DFT results

compound  symmetry  system  theory  remark  result
CaMg₂La  Fm3̄m, no. 225  neutral Ca vacancy defect (Vac(Ca)), 32-atom cell, from the pure elements  PET-OMat-S (machine-learned potential)  -  formation energy 1.74 eV
Cd₅HgSbSe₅  R3, no. 146  middle pair  HSE06  doubtful: it includes the strain energy of another functional's geometry  interaction energy of the pair (negative for attraction) -0.250 eV
Mn₆B₂Si  Immm, no. 71  neutral Si vacancy defect (Vac(Si)) (12-fold site), 36-atom cell, from the pure elements  MACE-MPA-0 (machine-learned potential)  -  formation energy 3.21 eV
ordered Cd₀.₆Zn₀.₄Se₀.₄Te₀.₆  R3m, no. 160  (112̄0) facet, 4.4 Å film  HSE06  -  surface energy 0.21 J/m2
MnPd₄Ni₄  I4/mmm, no. 139  -  PBEsol+DMFT  -  largest lasting moment of a d shell in the paramagnet 3.824 μB; largest instantaneous moment of a d shell 3.941 μB
V₃Mo₃B₄  C2, no. 5  Cr dopant on a vanadium site (Cr(V)) (6-fold site), 1 in 9  MACE-MPA-0 (machine-learned potential)  -  substitution energy 0.85 eV
Mn3Ga2Al2  -  (100) film, about 8 Å thick (on the ordered crystal's own axes), with Sn for the outermost Al  LDA+SOC  -  density of states within about 0.2 eV of the Fermi level 0.798 states/eV per atom; largest spin moment on one atom 2.744 μB; largest orbital moment on one atom, in size 0.034 μB
BaAg₂  P6/mmm, no. 191  (112̄0) facet, 14.4 Å film  r2SCAN  -  work function 2.90 eV